Simulation summary

When Mn<sub>2</sub>FeNbO<sub>6</sub> in R3, no. 146 is calculated with r²SCAN+U, the B<sub>0</sub> is 167 GPa.
We ran r2SCAN on Nb<sub>2</sub>Fe<sub>3</sub>Si in P6<sub>3</sub>/mmc, no. 194 and found that its B<sub>0</sub> is 179 GPa.